Computed values

With HSE06, we obtain for SnSSe [I4$_1$md] (+0.5% [110] uniaxial strain) a calculated direct band gap of 1.496 eV. Calculations on AcSBr [P4/nmm] (+2.4% [001] uniaxial strain) with r²SCAN+SOC yield an E$_{strained}$ − E$_{unstrained}$ of 4.306 meV/atom and a σ (uniaxial, tension positive) of 1.779 GPa. With PBEsol, we obtain for RbNaAsH [P3m1] (remark: without LO-TO splitting) an ω$_{max}$(Γ) of 1895 1/cm. With SevenNet-l3i5 (machine-learned potential), we obtain for Mo$_4$Al$_3$Pt [Fmm2] a wavenumber of the lowest-lying optical phonon at the Brillouin zone centre (negative if imaginary) of 28.31 1/cm. With MS1, we obtain for CuZnHgBSe4 [I-4] a hole eff. mass (directional harmonic avg.) of 0.368 m0. Calculations on Y3PdZn2 [P-3m1] with PBEsol yield a B$_0$ of 78 GPa. Calculations on Al$_2$SSe$_2$ [I4$_1$md] with vdW-DF3-opt2 yield a calculated bandgap of 2.56 eV. With r2SCAN, we obtain for Cd$_5$Hg$_2$S$_6$Se [Imm2] (+2% [100] uniaxial strain) a wavenumber of the lowest-lying optical phonon at the Brillouin zone centre (negative if imaginary) of 18.80 1/cm. With PBEsol, we obtain for Sc$_2$ZnSnO$_6$ [R3] a hole eff. mass (directional harmonic avg.) of 1.836 m0, a G$_{Hill}$ of 64.42 GPa, an isotropic Young's modulus in the Voigt–Reuss–Hill (VRH) scheme of 171.4 GPa, a single-crystal elastic constant C11 of 286.2 GPa and a single-crystal elastic constant C12 of 151.7 GPa. With HSE12s, we obtain for iron thiogallate [P$\bar{4}$2m] (remark: not the ground state) a largest on-site spin moment of 3.609 μB. Calculations on Zr$_3$PdPtNiAl$_3$ [P$\bar{6}$] with MACE-MPA-0 (machine-learned potential) yield a wavenumber of the lowest-lying optical phonon at the Brillouin zone centre (negative if imaginary) of 99.85 1/cm. Calculations on MgCdSSe [P3m1] (at a pressure of 6 GPa) with PBEsol yield an effective mass of electrons of 0.17 m0. Calculations on CaLa2AuAl3Ge2 [Amm2] with r2SCAN yield a formation enthalpy of -0.72 eV/atom. With v2-sregTM, we obtain for Cs$_4$BeBi$_2$ [R$\bar{3}$m] a hole eff. mass (directional harmonic avg.) of 1.349 m0. Calculations on ZrPdAuAl [Imm2] with HSE06 yield an average volume per atom of 17.3 A^3/atom. Calculations on LaGaSe$_2$ [P2$_1$] (biaxial ε$_∥$ = +2%, (001) plane) with PBEsol yield a wavenumber of the lowest-lying optical phonon at the Brillouin zone centre (negative if imaginary) of 40.10 1/cm.